formula; space group; system; theory; remark; result
Si₃Ti₅; P6₃/mcm; K in solid solution, chemical-potential range limited by precipitation of the pure elements or by vacancies forming spontaneously, without other compounds as competing phases; r2SCAN; this method missed its lab check; "equilibrium activation energy Q for diffusion via Ti vacancies in the Ti-rich limit, measured from its lowest-energy site 5.31 eV; equilibrium activation energy for diffusion by the Ti vacancy mechanism, relative to its most stable site (Si-rich limit) 4.00 eV"
TiB2; P6/mmm; dissolved Ge, rich limits set by the pure elements or spontaneous vacancies, ignoring other compounds; RPBE on r2SCAN geometries; "the same calculation in r2SCAN missed its lab check; may not be converged with the cell's size; this route is in doubt"; "equilibrium activation energy Q for diffusion via Ti vacancies in the Ti-rich limit, measured from its lowest-energy site 12.88 eV; equilibrium activation energy for diffusion by the Ti vacancy mechanism, relative to its most stable site (B-rich limit) 5.75 eV"
NTi; Fm3̄m; Cd in solid solution, chemical-potential range limited by precipitation of the pure elements or by vacancies forming spontaneously, without other compounds as competing phases; RPBE on r2SCAN geometries; the same calculation in r2SCAN missed its lab check; "equilibrium activation energy Q for diffusion via Ti vacancies in the Ti-rich limit, measured from its lowest-energy site 4.93 eV; equilibrium activation energy for diffusion by the N vacancy mechanism, relative to its most stable site (Ti-rich limit) 5.28 eV; equilibrium activation energy for diffusion by the Ti vacancy mechanism, relative to its most stable site (N-rich limit) 3.16 eV; equilibrium activation energy Q for diffusion via N vacancies in the N-rich limit, measured from its lowest-energy site 10.57 eV"
Si₂Ti; Cmcm; Re in solid solution, chemical-potential range limited by precipitation of the pure elements or by vacancies forming spontaneously, without other compounds as competing phases; r2SCAN; "this method missed its lab check; this route is in doubt"; "equilibrium activation energy Q for diffusion via Ti vacancies in the Ti-rich limit, measured from its lowest-energy site 8.85 eV; equilibrium activation energy for diffusion by the Ti vacancy mechanism, relative to its most stable site (Si-rich limit) 5.85 eV"